compound; space group; functional; energy of formation [eV/atom]
rhombohedral Ba4ZrO6; #167; r2SCAN0; -3.12